Computed values

According to LDA, NiAs-type CrSb (P63/mmc) (at 5 GPa) has a DOS within ~0.2 eV of EF of 0.708 states/eV per atom, a spin polarization P close to the Fermi level of 23.59 % and a largest single-site spin moment (m_max) of 2.161 μ_B. Experimentally, CrSb (P63/mmc) at ambient pressure has an ordered moment of 2.7 μB (for Cr, 298 K, neutron diffraction).
According to PBE, hexagonal germanium(IV) oxide has an energy difference ΔE with respect to the P3221 phase of 0.00 meV/atom.
At the r2SCAN level, orthorhombic FeCoPt2 (Cmmm, orthorhombic) (+1.5% shear strain between [001] and [010]) shows a total magnetic moment per atom of 1.52 μB per atom.
According to rSCAN, tetragonal TiAgCoAl (P4mm, tetragonal) has a DOS within ~0.2 eV of EF of 0.667 states/eV per atom, an average Fermi velocity of 3.490 10⁵ m/s, a spin polarization P close to the Fermi level of 40.85 % and a largest single-site spin moment (m_max) of 0.892 μ_B.
According to PET-MAD-S 1.6 (machine-learned potential), hexagonal CaGa2 (P6/mmm, hexagonal) (remark: doubtful: it relaxed to a cell whose proportions differ from the given one's by over 8%) has a volume per atom of 22.7 Å³ per atom.
At the r2SCAN level, hexagonal Pt2Ga (P-62m, hexagonal) shows a crystallographic density Dx of 17.06 g/cm^3, an average nearest-neighbor distance of 2.629 angstrom, a lattice constant a of 7.341 angstrom, a lattice constant c of 2.878 angstrom and a mean first-shell distance ⟨R⟩ for the Pt site of 2.801 angstrom.
According to PBE, rhombohedral ordered Mg0.5Zn0.5O (R3m, rhombohedral) has a Hill shear modulus of 43.18 GPa, a Young's modulus (Voigt–Reuss–Hill average) of 115.4 GPa, a C11 of 189.5 GPa, a C12 of 84.02 GPa and a C13 of 73.91 GPa.
At the LDA level, cubic BaPbSO6 (F-43m, cubic) shows a heat of formation of -1.55 eV atom⁻¹.
According to GFN1-xTB (tight binding), cubic AlB3P4 (P-43m, cubic) has a volume per atom of 14.3 Å³ per atom.
According to PBE, orthorhombic TiMo2Si6 (C222, orthorhombic) has a heat of formation of -0.47 eV atom⁻¹.
At the PBEsol level, trigonal GaYN2 (P3m1, trigonal) shows a theoretical energy gap of 0.92 eV.
According to PBEsol, BaSrZr2O6 (Fm-3m) has a compression modulus of 164 GPa.
At the HSE06 level, hausmannite (manganomanganic oxide) (-1% biaxial strain in the (100) plane) (remark: not the ground state) shows a total magnetic moment per atom of 1.86 μB per atom. In the lab, unstrained Mn3O4 (body-centred tetragonal, I41/amd) shows a saturation moment per atom of 0.264 μB (0 K).
According to PET-OMAD-S (machine-learned potential), monoclinic ordered Zn0.5Cd0.5O (Cm, monoclinic) (+1% biaxial strain in the (010) plane) has an energy relative to the unstrained structure of 1.150 meV/atom and a mean biaxial stress (tension positive) of 1.369 GPa.
At the PW91 level, tetragonal HfV2WN2 (P4mm, tetragonal) shows a DOS within ~0.2 eV of EF of 0.560 states/eV per atom.
According to PET-MAD-S 1.6 (machine-learned potential), orthorhombic Y2GaIn2As (Amm2, orthorhombic) has a Hill shear modulus of 19.22 GPa, a Young's modulus (Voigt–Reuss–Hill average) of 50.81 GPa, a ν (Hill average) of 0.322, a longitudinal sound velocity vl (polycrystalline) of 3.336 km/s, a polycrystalline transverse sound velocity of 1.710 km/s and a Debye temperature derived from elastic moduli of 199.8 K.
According to PBE, hexagonal MoNbN2 (P-6m2, hexagonal) (remark: without LO-TO splitting) has a maximum zone-center phonon frequency (no LO-TO splitting) of 613 1/cm.
According to LDA, rhombohedral ScYO3 (R3c, rhombohedral) has a theoretical energy gap of 4.41 eV. Measurements on ScYO3 (amorphous) find a band gap of 6.0 eV (film).
According to mBJ, GeSiO4 (Cmmm) (-2% uniaxial strain along [001]) has a theoretical min. direct gap of 4.844 eV.
According to GLLB-SC, HfPtS2Se2 (P3m1) (+1% uniaxial strain along [1-100]) has a theoretical energy gap of 1.12 eV.
At the PET-OMat-S (machine-learned potential) level, tetragonal TiVO4 (I-4m2, tetragonal) (+1.2% uniaxial strain along [001]) shows a volume per atom of 11.7 Å³ per atom.
At the r2SCAN+D3(BJ) level, trigonal ordered In0.75Ga0.25Se0.75S0.25 (P3m1, trigonal) (+1% biaxial strain in the (0001) plane) shows an energy relative to the unstrained structure of 1.590 meV/atom and a mean biaxial stress (tension positive) of 0.914 GPa.
According to PET-MAD-S 1.6 (machine-learned potential), monoclinic GeSi2 (Cm, monoclinic) has a volume per atom of 21.0 Å³ per atom.
According to PBEsol, Pt3Ni5Si4 (P3m1) (+0.75% biaxial strain in the (10-10) plane) has a DOS within ~0.4 eV of EF of 0.418 states/eV per atom, an energy relative to the unstrained structure of 0.672 meV/atom and a mean biaxial stress (tension positive) of 1.325 GPa.